DFT results

[PBE0-D3(BJ)/SMD//B3LYP-D4] Si-N bond scission by aqueous H3PO4 in Si(NH2)2F-NHSiH3 (a model cluster for Si3N4), 1 further explicit water, etchant at 1 mol/L, associative path (remark: this method missed its lab check): Gibbs free energy of the third intermediate (adduct) relative to the separated reactants at 25 °C = -66.3 kJ/mol, free energy of the adduct INT4 relative to the isolated reactants at 25 °C = -78.1 kJ/mol, relative free energy ΔG of the adduct IM5 at 25 °C (separated reactants taken as zero) = -95.8 kJ/mol, Gibbs free energy of TS6 (Si-N bond cleavage) relative to the separated reactants at 25 °C = -67.8 kJ/mol, Gibbs free energy change from the separated reactants to the product complex at 25 °C = -100.2 kJ/mol
[DLPNO-CCSD(T)/CBS//B3LYP-D4 plus ωB97M-V/SMD solvation] aqueous cleavage of the Si-Si bond of Si(NH2)3-SiH3 (a cluster model of silicon-rich nitride) by HF, 3 further explicit waters, etchant at 1 mol/L, associative path (remark: this method missed its lab check): Gibbs free energy of the third intermediate (adduct) relative to the separated reactants at 25 °C = -52.2 kJ/mol, free energy ΔG at 25 °C of transition state 4 (formation of the Si-F bond) relative to the free reactants = -5.2 kJ/mol, free energy of the adduct INT4 relative to the isolated reactants at 25 °C = -47.9 kJ/mol, Gibbs energy of the fifth transition state relative to the separated reactants (Si-Si breaks, 25 °C) = -6.9 kJ/mol, Gibbs energy of the fifth intermediate relative to the separated reactants (with the bond broken and a new group on the center, 25 °C) = -56.1 kJ/mol, Gibbs energy of the sixth transition state relative to the separated reactants (H transfer, 25 °C) = -47.7 kJ/mol
[r2SCAN-D4/SMD//B3LYP-D4] Si-O hydrolysis in Si(NHSiH3)(OSiH3)(OH)-OSiH3 (SiON cluster model, aqueous, H3PO4-assisted), 3 further explicit waters, etchant at 1 mol/L, associative path (remark: this method missed its lab check): Gibbs free energy of the third intermediate (adduct) relative to the separated reactants at 25 °C = 75.6 kJ/mol, G_rel of the 4th TS (Si–O bond-breaking step, 25 °C, separated reactants as reference) = 77.1 kJ/mol, Gibbs free energy change from the separated reactants to the product complex at 25 °C = 29.3 kJ/mol
[LC-ωPBE-D3(BJ)/SMD//B3LYP-D4] aqueous Si–N cleavage of the Si(NHSiH3)2(OH)-NHSiH3 cluster model of SiN_x with water as the reactant and NH3 as the promoter, 3 further explicit waters, etchant at 1 mol/L, associative path (remark: this method missed its lab check): Gibbs free energy of the third intermediate (adduct) relative to the separated reactants at 25 °C = 40.2 kJ/mol, Gibbs free energy change from the separated reactants to the product complex at 25 °C = -8.9 kJ/mol
[LC-ωPBE-D3(BJ)/SMD//B3LYP-D4] aqueous cleavage of the Sn-O bond of Sn(OH)3-OGa(OH)2(H2O) (a cluster model of an oxide of In, Ga, Zn or Sn, such as IGZO or ITO) by H3PO4, 3 further explicit waters, etchant at 1 mol/L, a path on which the metal first binds the new group (remark: this method missed its lab check; includes the metal's uptake of water; the metal may hold too few waters; forms with a further bridge, which can be much lower, were left out): ΔG of INT3 vs. separated reactants (bond intact, new ligand other than H2O on the metal, 25 °C) = -85.9 kJ/mol, Gibbs free energy change from the separated reactants to the product complex at 25 °C = -43.5 kJ/mol
[PBE0-D3(BJ)/SMD//B3LYP-D4] aqueous-phase Si–O bond scission by HF + H3O⁺ in the SiO2 model cluster SiF3-OSi(OH)3, 3 further explicit waters, etchant at 1 mol/L, its parts already together, associative path (remark: this method missed its lab check): Gibbs free energy of the third intermediate (adduct) relative to the separated reactants at 25 °C = 31.2 kJ/mol, G_rel of the 4th TS (Si–O bond-breaking step, 25 °C, separated reactants as reference) = 45.1 kJ/mol, Gibbs free energy change from the separated reactants to the product complex at 25 °C = 28.7 kJ/mol
[PBE0-D3(BJ)/SMD//B3LYP-D4] reaction of HF2⁻(aq) with the low-k SiOCH model cluster Si(OH)F2-CH3 that cleaves the Si–C bond, 3 further explicit waters, etchant at 1 mol/L, associative path (remark: this method missed its lab check): Gibbs free energy of the third intermediate (adduct) relative to the separated reactants at 25 °C = 32.3 kJ/mol, Gibbs energy of the fourth transition state relative to the separated reactants (Si-C breaks and H transfer, 25 °C) = 128.2 kJ/mol, Gibbs free energy change from the separated reactants to the product complex at 25 °C = -89.7 kJ/mol
[r2SCAN-D4/SMD//B3LYP-D4] hydrolysis of the Si–N bond in the silicon nitride cluster model Si(NH2)F2-N(SiH3)2 by water in aqueous solution, 3 further explicit waters, in pure water, associative path (remark: this method missed its lab check): Gibbs free energy of the third intermediate (adduct) relative to the separated reactants at 25 °C = -14.0 kJ/mol, free energy of TS4 (3 hydrogen transfers) relative to the isolated reactants at 25 °C = 9.3 kJ/mol, free energy of the adduct INT4 relative to the isolated reactants at 25 °C = -29.2 kJ/mol, Gibbs energy change from the separated reactants to the fifth transition state (Si–N bond rupture) at 25 °C = -22.0 kJ/mol, Gibbs free energy change from the separated reactants to the product complex at 25 °C = -66.2 kJ/mol
[LC-ωPBE-D3(BJ)/SMD//B3LYP-D4] Si nitride Si-N bond cleavage by H2F3⁻ (Si(NH2)2F-NHSiH3 cluster, aqueous phase), 3 further explicit waters, etchant at 1 mol/L, associative path (remark: this method missed its lab check): Gibbs free energy of the third intermediate (adduct) relative to the separated reactants at 25 °C = -47.4 kJ/mol, free energy of TS4 (2 hydrogen transfers) relative to the isolated reactants at 25 °C = -38.4 kJ/mol, free energy of the adduct INT4 relative to the isolated reactants at 25 °C = -60.0 kJ/mol, ΔG‡ of TS5 measured from the separated reactants (2 H transfers, 25 °C) = -37.3 kJ/mol, relative free energy ΔG of the adduct IM5 at 25 °C (separated reactants taken as zero) = -80.8 kJ/mol, Gibbs free energy of TS6 (Si-N bond cleavage) relative to the separated reactants at 25 °C = -33.0 kJ/mol
[ωB97M-V/SMD//B3LYP-D4] Si–O bond cleavage in SiF3-OSi(NH2)3 (silicon oxynitride cluster model) by H2O in aqueous solution, 3 further explicit waters, in pure water, associative path (remark: this method missed its lab check): Gibbs free energy of the third intermediate (adduct) relative to the separated reactants at 25 °C = 22.0 kJ/mol, G_rel of the 4th TS (Si–O bond-breaking step, 25 °C, separated reactants as reference) = 26.3 kJ/mol, Gibbs free energy change from the separated reactants to the product complex at 25 °C = -27.2 kJ/mol
[ωB97M-V/SMD//B3LYP-D4] Si–Si bond scission by HF2⁻ in water for the silicon model cluster Si(OH)F2–SiH3, 3 further explicit waters, etchant at 1 mol/L, associative path (remark: this method missed its lab check): free-energy change for forming the third intermediate (cleaved bond, new group at the reaction centre) from the separated reactants at 25 °C = 29.4 kJ/mol, Gibbs energy of the fourth intermediate relative to the separated reactants (with the bond broken and a new group on the center, 25 °C) = 29.4 kJ/mol, Gibbs free energy change from the separated reactants to the product complex at 25 °C = -134.3 kJ/mol
[r2SCAN-D4/SMD//B3LYP-D4] aqueous Si-Ge scission with HF2⁻ as the etching species (SiF3-GeH3 cluster for SiGe), 3 further explicit waters, etchant at 1 mol/L, associative path (remark: this method missed its lab check): free-energy change for forming the third intermediate (cleaved bond, new group at the reaction centre) from the separated reactants at 25 °C = -16.4 kJ/mol, free energy of TS4 (2 hydrogen transfers) relative to the isolated reactants at 25 °C = -14.4 kJ/mol
[ωB97M-V/C-PCM//B3LYP-D4] aqueous cleavage of the Si-O bond of Si(OSi(OH)3)F2-OSi(OH)3 (a cluster model of SiO2) by F⁻, 3 further explicit waters, etchant at 1 mol/L, associative path (remark: this method missed its lab check): Gibbs free energy of the third intermediate (adduct) relative to the separated reactants at 25 °C = 28.1 kJ/mol, free energy of the adduct INT4 relative to the isolated reactants at 25 °C = 13.8 kJ/mol, relative free energy ΔG of the adduct IM5 at 25 °C (separated reactants taken as zero) = 15.6 kJ/mol, Gibbs free energy change from the separated reactants to the product complex at 25 °C = -16.2 kJ/mol
[PBE0-D3(BJ)/SMD//B3LYP-D4] hydrolytic scission, facilitated by aqueous H3PO4, of the silicon–nitrogen bond in SiH2(NH2)-NHSiH3 (a cluster representing hydrogen-rich nitride or polysilazane), 3 further explicit waters, etchant at 1 mol/L, associative path (remark: this method missed its lab check): Gibbs free energy of the third intermediate (adduct) relative to the separated reactants at 25 °C = -22.6 kJ/mol, free energy of the adduct INT4 relative to the isolated reactants at 25 °C = -27.2 kJ/mol, Gibbs energy change from the separated reactants to the fifth transition state (Si–O bond rupture) at 25 °C = -6.9 kJ/mol, relative free energy ΔG of the adduct IM5 at 25 °C (separated reactants taken as zero) = -37.7 kJ/mol, Gibbs free energy change from the separated reactants to the product complex at 25 °C = -46.6 kJ/mol
[DLPNO-CCSD(T)/CBS//B3LYP-D4 plus ωB97M-V/SMD solvation] hydrolytic Si–N scission by the acid H3O⁺(aq) in a Si(NH2)2F-NHSiH3 cluster representing silicon nitride, 1 further explicit water, etchant at 1 mol/L, associative path (remark: this method missed its lab check; with so few waters the separated reactants lie too high, so the etchant seems too reactive): Gibbs free energy of the third intermediate (adduct) relative to the separated reactants at 25 °C = -119.2 kJ/mol, G_rel of the 4th TS (Si–N bond-breaking step, 25 °C, separated reactants as reference) = -100.3 kJ/mol, Gibbs free energy change from the separated reactants to the product complex at 25 °C = -131.8 kJ/mol
[r2SCAN-D4/SMD//B3LYP-D4] hydrolytic Si–N scission by the acid H3O⁺(aq) in a Si(NH2)3-NHSiH3 cluster representing silicon nitride, 3 further explicit waters, etchant at 1 mol/L, associative path (remark: this method missed its lab check): Gibbs free energy of the third intermediate (adduct) relative to the separated reactants at 25 °C = -30.9 kJ/mol, free energy of TS4 (3 hydrogen transfers) relative to the isolated reactants at 25 °C = -29.0 kJ/mol, free energy of the adduct INT4 relative to the isolated reactants at 25 °C = -99.9 kJ/mol, relative free energy ΔG of the adduct IM5 at 25 °C (separated reactants taken as zero) = -63.3 kJ/mol, Gibbs energy of the sixth transition state relative to the separated reactants (H transfer, 25 °C) = -62.1 kJ/mol, Gibbs free energy of intermediate 6 (adduct) relative to the separated reactants at 25 °C = -69.0 kJ/mol